Simulation summary

Formula; Space group; Theory; Computed energy gap [eV]
BaBiO2I; Cmcm, no. 63; HSE06 hybrid DFT; 4.00
Zr4ReZn3; P4/mmm; r2SCAN meta-GGA; 0.00